Calculated properties

Within r²SCAN, a missing silicon atom near the interface of pseudomorphic Si0.75Ge0.25 on Si(001) (3.4 Å on the Si side of interface 1, site bonded to 4 Si atoms) (remark: one site in one model; the same calculation in HSE06 missed its lab check) is found to have an Et − Ev (-1/-2), Si0.75Ge0.25 of 0.40 eV. an O vacancy with added F near the interface of HfO2/SiO2 on Si0.75Ge0.25(001) strained to Si (0.1 Å deep in amorphous SiO2, taking interface 1, its contact with the top (001) face of Si0.75Ge0.25, as the origin) was studied in HSE06 (remark: one site in one model; this method missed its lab check), where its Et − Ev (+1/-1), Si0.75Ge0.25 equals 0.52 eV. Within HSE06, a single silicon vacancy near the boundary between SiO2 and (001) Si0.75Ge0.25 epitaxially strained to Si (0.6 Å deep in Si0.75Ge0.25 from interface 2, site coordinated by 2 O and 2 Si) (remark: one site in one model; a metastable level; includes a wider rearrangement of the stack; not converged with the cell's size; this method missed its lab check) is found to have an Et − Ev (-1/-2), Si0.75Ge0.25 of 0.76 eV, an EC − Et (-1/-2, Si0.75Ge0.25) of 0.16 eV, a (-1/-2) charge transition level above the a-SiO2 VBM of 5.14 eV and a depth of the (-1/-2) defect level below the conduction band edge of amorphous SiO2 of 2.33 eV.